Crystal & Space group & Theory & Remark & Bulk Sharvin conductance per unit area in the [1-21] direction at 300 K [×10¹⁵ S/m²] \\
\hline
Ag & Fm-3m & DFT (r2SCAN) & not checked against measurements & 0.868 \\